Calculated properties

Crystal, Symmetry, System, Theory, Remark, ω_max(Γ) [cm⁻¹]
tetragonal CuHg₂AlS₄, "I4̄, no. 82", -, PBEsol, without LO-TO splitting, 427
orthorhombic VPd, "Pmma, no. 51", "ε_[100] = +0.75%, uniaxial", HSE12, without LO-TO splitting, 224
monoclinic Sc₄PAsBi₂, "P2/m, no. 10", sheared by +3.6% between the [010] and [001] axes, r2SCAN, without LO-TO splitting, 284
VMnGa, I4mm, -, PBEsol, without LO-TO splitting, 348
BaCuAs, P-6m2, on the lattice of BaCuP, PET-OMAD-S (machine-learned potential), without LO-TO splitting, 232
monoclinic Mg₅S₃Se₂, "Cm, no. 8", -, r2SCAN, without LO-TO splitting, 367
orthorhombic La₂MnCoSi₆, "Amm2, no. 38", (001)-plane biaxial strain: -2.25%, r2SCAN, without LO-TO splitting, 399
BaAl2C2, P-3m1, -, PET-OMAD-S (machine-learned potential), without LO-TO splitting, 514
rhombohedral Ge₃Bi₂SeTe₅, "R3m, no. 160", -, rVV10, without LO-TO splitting, 180
rhombohedral BaMg₂Sb₂O₈, "R3̄, no. 148", -, PET-OMat-S+D3(BJ) (machine-learned potential), without LO-TO splitting, 773
orthorhombic TiNbRu₃Al, "Amm2, no. 38", -, r2SCAN, without LO-TO splitting, 330
2H-Ag, -, (112̄0)-plane biaxial strain: +2%, PET-OMat-S (machine-learned potential), without LO-TO splitting, 143
orthorhombic W₂Nb, "Cmmm, no. 65", at the lattice parameters of W₂Re, PBEsol, without LO-TO splitting, 288
rhombohedral ScGaN₂, "R3m, no. 160", -, r2SCAN, without LO-TO splitting, 707
tetragonal Pb₃Ga₂O₆, "I4/mmm, no. 139", -, r2SCAN, without LO-TO splitting, 583
orthorhombic Ge₃N₂O₃, "Cmcm, no. 63", at the lattice parameters of Ti₃N₂O₃, PBEsol, without LO-TO splitting, 758
orthorhombic PSF₃, "Pmn2₁, no. 31", -, PBEsol+D3, without LO-TO splitting, 915
C40 VSi2, P6222, +0.75% shear strain between [11-20] and [1-100], SevenNet-l3i5 (machine-learned potential), without LO-TO splitting, 398
orthorhombic Al₃N₂P, "Imm2, no. 44", -, r2SCAN, without LO-TO splitting, 665
Cu3AsS4, P-43m, "+2% uniaxial strain along [110], other dimensions held", PBEsol, without LO-TO splitting, 321
Ga2CS, I-42d, "-3.6% biaxial strain in the (100) plane, other dimensions held", r2SCAN, without LO-TO splitting, 764
monoclinic Sn₂Ge₂S₃Se, "Cm, no. 8", (001)-plane biaxial strain: +2%, r2SCAN, doubtful: it relaxed to a cell whose proportions differ from the given one's by over 8%; without LO-TO splitting, 260
cubic AuAl, "P2₁3, no. 198", -, EAM (force field), without LO-TO splitting, 251
rhombohedral Ga₅P₃Sb₂, "R3m, no. 160", -, PBEsol, without LO-TO splitting, 354